DFT results

Formula & Symmetry & Case & Method & Vacancy-induced change in total magnetic moment [μB] \\
\hline
RbTaTeO6 & Imma & neutral O vacancy & r²SCAN & 0.00 \\